| compound | symmetry | system | theory | remark | result |
|---|---|---|---|---|---|
| In4Al2NSb3As2 | No. 6 | - | DFT-HSE06 | - | theoretical Eg 0.0 eV |
| CaCu2As2 | P-3m1 | - | DFT (LDA) | - | heat of formation -0.4 eV/atom |
| Mg4ZnS2Te3 | No. 160 | - | DFT-HSE06 | - | heat of formation -1.1 eV/atom |
| GeSb2Se4 | No. 166 | [0001] axis strained uniaxially by -2.25% | r2SCAN+rVV10 | doubtful: the gap is so narrow that the bands may be crossed or inverted | theoretical minimum vertical band gap 0.139 eV |
| CdHgSeTe | No. 160 | +1% isotropic strain within the (0001) plane | DFT-HSE06 | - | theoretical Eg 0.2 eV |
| Nb7Au | P4/mmm | at 8 GPa | DFT-HSE06 | without LO-TO splitting | ω_max(Γ) 263 cm⁻¹ |
| HfTiPt2W2 | No. 44 | - | PET-OMat-S (machine-learned potential) | - | lowest zone-center optical phonon frequency (negative if imaginary) 15.11 cm⁻¹ |
| MgTiAu2 | No. 194 | - | DFT-PBEsol | doubtful | intrinsic resistivity at 300 K 106 μΩ cm |